Calculated properties

At the rVV10 level, Hf₂Pt₂Se₇Te (space group P3m1) (pressurized to 2 GPa) shows a minimum optical phonon frequency ω_min at the Γ point (imaginary modes negative) of 21.79 cm-1.